## amorphous SiO2 with 4.1 Si-CH3 per nm², surface C atom (bonded to 3 H, and to C of the adsorbate; 1.3 Å above the adsorbate-free surface's top heavy atom) beside reacted 3-hexyne (turned into C7H13 (with CH3 from the slab, on Si)), coverage 0.69 per nm²
r²SCAN+rVV10 results
remark: one small patch, and a learned potential made the glass; other products may be lower
bond length C-H: 1.09 Å
bond length C-C (to the adsorbate): 1.50 Å